According to LDA, Ga5N4As (space group R3m, No. 160) has a density of 6.208 g/cm³, a mean distance to the nearest neighbour of 1.981 Å, a lattice constant a of 3.251 Å, a lattice constant c of 42.06 Å and a mean distance from the N site to its 4 nearest neighbours of 1.962 Å.
According to PBEsol, cementite-type Pd3P has a density of states within about 0.4 eV of the Fermi level of 0.384 states/eV per atom.
According to PBE, K2OsMoO6 (space group P4/mmm, No. 123) has an elastic constant C33 of 398.2 GPa, an elastic constant C44 of 92.70 GPa, a Poisson's ratio (Hill average) of 0.256, a longitudinal speed of sound in a polycrystal of 7.313 km/s, a transverse speed of sound in a polycrystal of 4.190 km/s and an elastic Debye temperature of 602.7 K.
According to PBEsol, ordered Ba0.5Sr0.5TiO3 (space group Fm-3m, No. 225) has a mean electron effective mass of 0.56 m_e.
At the PBEsol level, ordered Cd0.5Zn0.5S (space group R3m, No. 160) shows a volume of 22 Å³/atom.
At the LDA level, GeO2 (space group P4_12_12, No. 92) (at 6 GPa) shows an enthalpy relative to the P6222 structure of -193.5 meV/atom.
According to SCAN, ordered Al0.75In0.25Sb0.5As0.5 (space group Pmm2, No. 25) has a hole mass (harmonic mean over directions) of 0.164 m_e.
According to r2SCAN, LaB6 (space group Pm-3m, No. 221) (-3% biaxial strain in the (111) plane) has a lattice constant a of 4.105 Å, a density of 4.901 g/cm³, a mean distance to the nearest neighbour of 1.829 Å, a shortest distance from La to its first shell of neighbours of 2.964 Å, a longest distance from La to its first shell of neighbours of 3.134 Å and a strain normal to the (111) plane of 2.500 %. In experiments on unstrained LaB6 (CaB6 type, Pm-3m), a = 4.157 Å and the density is 4.7096 g/cm³ (single crystal).
According to PBE+D3(BJ), ordered InTe0.125S0.125Se0.75 (space group R3m, No. 160) (-2% biaxial strain in the (0001) plane) (remark: without LO-TO splitting) has a highest zone-center phonon frequency of 271 cm-1.
At the LDA level, Cu2CoSn (space group Fm-3m, No. 225) shows a density of states within about 0.2 eV of the Fermi level of 0.842 states/eV per atom, a mean Fermi velocity of 3.671 10⁵ m/s, a spin polarisation near the Fermi level of -42.33 % and a largest spin moment on one atom of 0.767 μB.
According to PBEsol, CuMnAs (space group Pmm2, No. 25) (-0.5% biaxial strain in the (001) plane) has a net magnetic moment of 0.9 μB/atom.
At the PBE level, ordered Mg0.75Hg0.25Se (space group Pm, No. 6) shows a computed band gap of 1.3 eV.